First-principles data

YbH4As2 (space group I4_1/amd) | HSE06 hybrid DFT | electron band mass 0.46 m_0
Sn2SeTe, freestanding sheet, +2% in-plane biaxial strain | LAK (remark: doubtful: it relaxed to a cell whose proportions differ from the given one's by over 8%) | electron band mass 0.24 m_0
PtGeO (space group Pca2_1) | r2SCAN meta-GGA | electron band mass 0.28 m_0
Au2ZnSiS3Se (space group Cm) | PBEsol+D3(BJ) | electron band mass 0.39 m_0
MgZn5S6 (space group C222), -3% uniaxial strain along [001], other dimensions held | r2SCAN meta-GGA | electron band mass 0.21 m_0
LiSbS2 (space group Pnma), at 3 GPa | DFT (PBEsol) | electron band mass 0.33 m_0
GaSCl (space group Amm2), ε_biax = +0.75% in the (001) plane | DFT-LDA | electron band mass 0.35 m_0
Sn2S3Se (space group P3m1), +2% biaxial strain in the (0001) plane | r2SCAN+D3(BJ) | electron band mass 0.39 m_0
C4H9AsO4S (space group Pc) | DFT-LDA | electron band mass 2.99 m_0
RbAgHgTe2 (space group I-4m2) | mBEEF | electron band mass 0.12 m_0
alpha-AgGaO2 (space group R-3m), ε_biax = +0.75% in the (0001) plane | r2SCAN meta-GGA | electron band mass 0.34 m_0
LiSb3O8 (space group C2/m) | SCAN | electron band mass 0.36 m_0
delafossite AgScO2 | r2SCAN meta-GGA | electron band mass 0.60 m_0
C6H10Cl4N4Pt (space group P-1), at a pressure of 0.5 GPa | r2SCAN+D3(BJ) | electron band mass 2.59 m_0
CaPbTeO6 (space group P312), with the lattice vectors of SrPbTeO6 | DFT-LDA | electron band mass 0.38 m_0
Zn3Se2Te (space group I-4m2), uniaxial strain ∥ [100]: +3% | r2SCAN meta-GGA | electron band mass 0.12 m_0
PbZrO3 (space group Amm2), strained +3% in shear between [100] and [010] | HSE06 hybrid DFT | electron band mass 0.35 m_0
Ca2AgCuS2F2 (space group P-4m2) | DFT (PBEsol) | electron band mass 0.33 m_0
Sr2Nb2O7 (space group C2/m) | SCAN+rVV10 (remark: doubtful) | electron band mass 2.33 m_0
WSe2 (space group P-6m2), strained +5.4% in shear between [11-20] and [1-100] | mTASK (remark: doubtful) | electron band mass 0.47 m_0
orthorhombic CdP2, +2% biaxial (100) strain at constant perpendicular cell length | HSE06 hybrid DFT | electron band mass 0.52 m_0
Rb2VSeCl5 (space group I4mm) | DFT-LDA (remark: doubtful) | electron band mass 2.41 m_0
C26H8F4N4S2 (space group P21/c), at 0.5 GPa | HSE06+D3 (remark: doubtful) | electron band mass 1.89 m_0
PbZrF6 (space group Cmme) | WC (remark: doubtful) | electron band mass 1.91 m_0